DFT results

AuNb(PO4)2 (#12), free carriers (electrons) by HSE06 + spin-orbit coupling → thermopower S with 1e+18 carriers/cm³ at 900 K -754 μV/K, thermopower S with 1e+19 carriers/cm³ at 900 K -555 μV/K, thermopower S with 1e+20 carriers/cm³ at 900 K -360 μV/K, thermopower S with 1e+21 carriers/cm³ at 900 K -187 μV/K
GST124 (#160), holes by HSE06 + spin-orbit coupling → thermopower S with 1e+18 carriers/cm³ at 900 K 29 μV/K, thermopower S with 1e+19 carriers/cm³ at 900 K 42 μV/K, thermopower S with 1e+20 carriers/cm³ at 900 K 104 μV/K, thermopower S with 1e+21 carriers/cm³ at 900 K 58 μV/K
La3PdGa5O14 (lanthanum palladium gallium oxide) (#150), free carriers (electrons) by HSE06 + spin-orbit coupling (remark: The electrons are so heavy that they may hop rather than move in bands, which the calculation assumes) → thermopower S with 1e+18 carriers/cm³ at 900 K -808 μV/K, thermopower S with 1e+19 carriers/cm³ at 900 K -609 μV/K, thermopower S with 1e+20 carriers/cm³ at 900 K -411 μV/K, thermopower S with 1e+21 carriers/cm³ at 900 K -209 μV/K
CuAlSeS (#24), free carriers (electrons) by r2SCAN + spin-orbit coupling → thermopower S with 1e+18 carriers/cm³ at 900 K -490 μV/K, thermopower S with 1e+19 carriers/cm³ at 900 K -300 μV/K, thermopower S with 1e+20 carriers/cm³ at 900 K -155 μV/K
orthorhombic zinc monoantimonide, holes by HSE06 + spin-orbit coupling → thermopower S with 1e+18 carriers/cm³ at 900 K 53 μV/K, thermopower S with 1e+19 carriers/cm³ at 900 K 294 μV/K, thermopower S with 1e+20 carriers/cm³ at 900 K 148 μV/K
CdGa4Sb4Se (#160), holes by r2SCAN + spin-orbit coupling (remark: The undoped crystal's own electrons and holes change the coefficient by 10 μV/K or more up to 10¹⁸ per cm³ at 600 K and up to 10¹⁹ at 900 K, and the second set's often at heavier doping and lower temperature too. Those values, of which some even have their sign reversed, hang on the gap, and on giving electrons and holes the same relaxation time. r2SCAN usually makes a gap too narrow. HSE06 gives these bands a gap of 0.60 eV) → thermopower S with 1e+18 carriers/cm³ at 900 K -92 μV/K, thermopower S with 1e+19 carriers/cm³ at 900 K 231 μV/K, thermopower S with 1e+20 carriers/cm³ at 900 K 146 μV/K
Cs2HgPdCl6 (cesium mercury palladium chloride) (#139), holes by r2SCAN + spin-orbit coupling (remark: The undoped crystal's own electrons and holes change the coefficient by 10 μV/K or more up to 10¹⁸ per cm³ at 900 K, and the second set's often at heavier doping and lower temperature too. Those values hang on the gap, and on giving electrons and holes the same relaxation time. r2SCAN usually makes a gap too narrow. HSE06 gives these bands a gap of 2.15 eV) → thermopower S with 1e+18 carriers/cm³ at 900 K 528 μV/K, thermopower S with 1e+19 carriers/cm³ at 900 K 527 μV/K, thermopower S with 1e+20 carriers/cm³ at 900 K 333 μV/K, thermopower S with 1e+21 carriers/cm³ at 900 K 138 μV/K
La3ScO6 (lanthanum scandium oxide) (#148), free carriers (electrons) by HSE06 + spin-orbit coupling → thermopower S with 1e+18 carriers/cm³ at 900 K -754 μV/K, thermopower S with 1e+19 carriers/cm³ at 900 K -557 μV/K, thermopower S with 1e+20 carriers/cm³ at 900 K -364 μV/K, thermopower S with 1e+21 carriers/cm³ at 900 K -191 μV/K
Ag2Hf(BO3)2 (#12), free carriers (electrons) by r2SCAN + spin-orbit coupling → thermopower S with 1e+18 carriers/cm³ at 900 K -530 μV/K, thermopower S with 1e+19 carriers/cm³ at 900 K -334 μV/K, thermopower S with 1e+20 carriers/cm³ at 900 K -153 μV/K
Sr3Zn2P4 (C2/m), electrons by HSE06 + spin-orbit coupling → thermopower S with 1e+18 carriers/cm³ at 900 K -3 μV/K, thermopower S with 1e+19 carriers/cm³ at 900 K -72 μV/K, thermopower S with 1e+20 carriers/cm³ at 900 K -188 μV/K, thermopower S with 1e+21 carriers/cm³ at 900 K -49 μV/K
paraelectric LN (#167), free carriers (electrons) by r2SCAN + spin-orbit coupling → thermopower S with 1e+18 carriers/cm³ at 900 K -766 μV/K, thermopower S with 1e+19 carriers/cm³ at 900 K -567 μV/K, thermopower S with 1e+20 carriers/cm³ at 900 K -370 μV/K, thermopower S with 1e+21 carriers/cm³ at 900 K -177 μV/K
YBiO3 (yttrium bismuth oxide) (#161), free carriers (electrons) by HSE06 + spin-orbit coupling → thermopower S with 1e+18 carriers/cm³ at 900 K -711 μV/K, thermopower S with 1e+19 carriers/cm³ at 900 K -513 μV/K, thermopower S with 1e+20 carriers/cm³ at 900 K -316 μV/K, thermopower S with 1e+21 carriers/cm³ at 900 K -135 μV/K